Calculated properties

With r²SCAN, we obtain for AuCNS [C2/c, #15] a theoretical density of 5.426 g/cm³, a nearest-neighbor distance averaged over all atoms of 1.493 Å, a cell length a of 8.725 Å, a b lattice parameter of 8.687 Å, a unit cell dimension c of 8.354 Å and an angle between the a and c axes of the conventional cell of 99.57 deg. With HSEsol, we obtain for the La6CuSe5(010) surface [C2/m, #12] (12.7 Å thick film) a calculated energy gap of 0.00 eV.